Calculated properties

## isolated K atom on substrate-free 1H-TaS2 single layer with a through-thickness S divacancy, one S atom missing from each face at the same lateral site, at the saddle point for penetration through the sheet
rev-vdW-DF2 results
distance from the sheet's mid-plane: 0.02 Å
Bader charge of K: 0.69 e
Hirshfeld moment of K: 0.00 μB
net spin moment: 0 μB
shortest K-S distance: 2.85 Å
shortest K-Ta distance: 3.02 Å

## gaseous GaH(NH3), name: amminehydridogallium
ωB97M-V//ωB97X-D3(BJ) results
Ga 4p share of the orbital emptied by vertical ionization: 38 %
Ga 4s share of the orbital emptied by vertical ionization: 29 %
H 1s share of the orbital emptied by vertical ionization: 28 %
share of the orbital emptied by vertical ionization that lies outside the free atoms' occupied shells: 4 %
root-mean-square radius of the orbital emptied by vertical ionization: 1.8 Å

## reaction RhCp(CO)2* → Rh(cyclo[CCHCHCHCH])(CO)2* + H* on Rh(111) precovered with 3.8 NH per nm², 1.57 nm² of surface per periodic cell
optB88-vdW//rev-vdW-DF2 results
remark: the same calculation in rev-vdW-DF2 missed its lab check on clean surfaces' barriers
activation barrier from the adsorbed reactant: 0.80 eV
energy of the transition state relative to the gas-phase reactant: -2.12 eV
energy of the transition state less that on the clean surface, both relative to the gas: 0.31 eV

## monoclinic zirconium oxide (P21/c), N_O–V_O pair, charge 0, spin 1/2, on the O site with 4 Zr at a mean 2.21 Å and the O site with 3 Zr at a mean 2.09 Å, about C1 symmetry, nucleus: O with 4 Zr at 2.17 to 2.29 Å, 6.12 Å from the atom with the most spin
DD-PBE0 on HSE06 geometries results
isotropic ¹⁷O hyperfine coupling a: -9.04 MHz
axial ¹⁷O hyperfine coupling b (A∥ = a + 2b): -1.00 MHz
quadrupole coupling eQVzz/h of ¹⁷O: -0.89 MHz
net spin on the atom (in its Voronoi cell): 0.008 electrons

## La,W-codoped polar orthorhombic Hf0.5Zr0.5O2 (Pca2₁) with 12.5% La and 6.25% W on the cation sites, zero external stress, one Hf13Zr13La4W2O64 SQS supercell, one domain, index 1 for the long axis and 3 for the polar axis, pointing along P relative to fluorite
r2SCAN results
remark: not checked against measurements
piezoelectric constant d33: -5.4 pm/V
piezoelectric constant d31: -16.9 pm/V
piezoelectric constant d32: 2.6 pm/V
piezoelectric constant d15: -8.1 pm/V
piezoelectric constant d24: 0.9 pm/V
piezoelectric constant d33,f of a clamped film (along c): -6.82 pm/V

## gaseous Te(iPr), name: isopropyltellurium
r2SCAN-D4//ωB97X-D3(BJ) results
remark: not checked against measurements; a structure keeps a stray imaginary mode
vertical ionization energy: 8.05 eV
adiabatic ionization energy: 8.02 eV
vertical electron affinity: 1.67 eV
adiabatic electron affinity: 1.72 eV

## gaseous MnCpF, name: (cyclopentadienyl)fluoromanganese
B2GP-PLYP-D3(BJ)//ωB97X-D3(BJ) results
remark: not checked against measurements
vertical ionization energy: 8.61 eV

## amorphous InGaZnO4, O atom (bonded to 3 In and 1 Zn; 2.59 Å from the defect) at an O vacancy holding one H (charge -1; as H on metal; the missing O was bonded to 2 In and 2 Zn; nearest metals Zn at 1.6 Å, Zn at 2.2 Å, In at 2.3 Å, In at 2.6 Å and Zn at 3.1 Å)
HSE06 on r2SCAN geometries results
remark: such values missed their lab check; a learned potential made the glass; it may ionize in a larger cell; metals trap two of the electrons, and in HSE06 such forms are almost never as stable as charge +1; includes a lasting rearrangement of the glass; the sign means little, as η is near 1
quadrupole coupling C_Q of ¹⁷O: 3.37 MHz

## first transition state in the aqueous cleavage of the Si-C bond of Si(OH)3-C2H5 (a cluster model of a low-k film, as made or after a plasma) by F⁻, 3 further explicit waters, etchant at 1 mol/L, associative path; at this point: Si-F forms
B3LYP-D4/C-PCM results
Si-C distance (bond to the leaving group): 1.864 Å
magnitude of the imaginary frequency: 163 cm-1
Si-F distance (forming bond): 2.242 Å
angle between the forming bond and the bond to the leaving group: 86 degrees

## an O vacancy with added H near the interface of amorphous SiO2 on amorphous InGaZnO4 (model 2), 0.4 Å into the amorphous SiO2 from interface 1
HSE06 results
remark: one site in one model; one charge is only metastable; includes a wider rearrangement of the stack; this method missed its lab check
transition level above valence band of amorphous InGaZnO4 (+1/0): 4.42 eV
transition level above valence band of amorphous InGaZnO4 (+1/-1): 3.46 eV

## (3-aminopropyl)triethoxysilane adsorbed on bare Cu(111), non-dissociative adsorption, θ = 0.67 nm⁻²
r2SCAN+rVV10 results
shortest bond from adsorbate N to surface Cu: 2.10 Å
largest change in C-N bond length on adsorption: 0.017 Å
largest change in Si-O bond length on adsorption: 0.014 Å
largest change in C-H bond length on adsorption: 0.011 Å

## Pb at the fcc Au Σ9 (221)[1-10] symmetric tilt GB, solute swapped for an Au atom 0.6 Å from the plane of the boundary, one per 0.77 nm² of boundary area
r2SCAN results
remark: this method missed its lab check
segregation energy from a substitutional site in bulk Au (negative if bound): -0.32 eV

## α-quartz silicon dioxide (P3221), V_O–V_Si pair, charge +1, spin 1/2, about C1 symmetry, nucleus: Si with 4 O at 1.60 to 1.64 Å, 4.33 Å from the atom with the most spin
HSE06 results
remark: this charge is never the stable one; the isotropic part lacks core polarization
isotropic ²⁹Si hyperfine coupling a: 1.43 MHz
axial ²⁹Si hyperfine coupling b (A∥ = a + 2b): -0.28 MHz

## gas-phase reaction SiHMe3 + HF → SiHMe2F + CH4
ωB97M-V//PBE0-D3(BJ) results
remark: not checked against measurements; the barrier from the reactants' complex may be much higher
activation enthalpy at 298 K (one step, from separated reactants): 143.7 kJ/mol
Gibbs energy of activation at 298 K and 1 bar (one step, from separated reactants): 184 kJ/mol
Gibbs energy of activation at 500 K and 1 bar (one step, from separated reactants): 213 kJ/mol
Gibbs energy of activation at 700 K and 1 bar (one step, from separated reactants): 241 kJ/mol

## elementary step Al(CH3)3F* → Al(CH3)3* + F* at the Al/Ir-terminated (110) surface of IrAl
harmonic transition-state theory on optB88-vdW//rev-vdW-DF2 results
remark: the same calculation in rev-vdW-DF2 missed its lab check on barriers; a bond is so stretched that an adsorbate may be little more than its pieces
log10 of the backward rate constant in s⁻¹ (300 °C, per site at unit coverages): 0.7

## rock-salt magnesia, C_O, charge +3, spin 1/2, about Cs symmetry, nucleus: Mg with 6 O at 1.99 to 2.15 Å and 1 C at 2.40 Å, 2.4 Å from the atom with the most spin
PBEsol on HSE06 geometries results
remark: this charge is never the stable one
quadrupole coupling eQVzz/h of ²⁵Mg: 1.79 MHz
net spin on the atom (in its Voronoi cell): 0.004 electrons